Calculated properties

ScGa3N4 (space group Cm) / DFT (PBEsol) / shear modulus (Hill average): 74.49 GPa / Young's modulus (Hill average): 195.2 GPa / highest zone-centre vibration of the computed cell: 683.5 cm⁻¹ / Poisson's ratio (Hill average): 0.310 / longitudinal speed of sound in a polycrystal: 7.128 km/s / transverse speed of sound in a polycrystal: 3.738 km/s